(11-20) hexagonal AsAuSr surface (space group #187), 6.7 Å thick by WC (remark: doubtful: it includes the strain energy of another functional's geometry) → specific surface energy 1.00 J/m2
BeZnS₂ (space group I-42d), boron replacing zinc, 1-in-8 replacement by HSE06 hybrid DFT (remark: doubtful) → total spin magnetic moment of the cell 1 μB
Y6BS5 (space group C2/m), (100) surface, 9.4 Å film by r2SCAN meta-GGA → computed energy band gap 0.00 eV
(1 1 0) cubic FeMgPtRh surface (space group #216), 4.3 Å thick by PET-OMat-S (machine-learned potential) → specific surface energy 1.40 J/m2
In4NP2As (space group Pm) by HSE06 hybrid DFT → computed E_LUMO − E_HOMO 0.090 eV
(11-20) rhombohedral Ag6Al surface (space group #148), 11.3 Å thick by r2SCAN+SOC (remark: doubtful: it includes the strain energy of another functional's geometry) → specific surface energy 1.08 J/m2
tetragonal FeHf3Rh2 (space group #123), substitutional Au impurity at the Rh site (Au_Rh), site fraction 1/8 by r2SCAN meta-GGA (remark: doubtful) → ΔE_sub 1.24 eV
(11-20) rhombohedral Ca2CuNi surface (space group #160), 4.0 Å thick by mBEEF → WF 3.27 eV
CaMgGa2 (space group P4/mmm), Al substituting for Ga, 1 in 16 by HSE12 → electronic density of states near the Fermi level (within about 0.4 eV) 0.261 states/eV per atom
(0 1 0) monoclinic ordered Mg0.5Cd0.25Hg0.25Se surface (space group #8), 6.4 Å thick by r2SCAN meta-GGA → VBM depth below vacuum 5.99 eV
monoclinic ordered In0.25Ga0.5Al0.25As (space group #12), neutral antisite Al on the Ga sublattice (Al_Ga), calculated in a cell of 32 atoms by DFT-LDA → electronic density of states near the Fermi level (within about 0.4 eV) 0.386 states/eV per atom
tetragonal Pd5Sc4Y (space group #123) by BEEF-vdW → computed energy band gap 0.00 eV
RuPdGa2 (space group P4/mmm), (110) surface, 4.3 Å film by HSE06 hybrid DFT → WF 4.81 eV
monoclinic AlIn2P3 (space group #5) by HSE06 hybrid DFT → computed largest spacing between adjacent energy levels near the Fermi level 2.161 eV, computed E_LUMO − E_HOMO 2.161 eV
rhombohedral LaSbTeY (space group #160), neutral Sb vacancy (V_Sb), calculated in a cell of 28 atoms by HISS → electronic density of states near the Fermi level (within about 0.4 eV) 0.396 states/eV per atom
monoclinic La2SiZn (space group #11) by MACE-MPA-0 (machine-learned potential) (remark: without LO-TO splitting) → ω_max(Γ) 218 cm⁻¹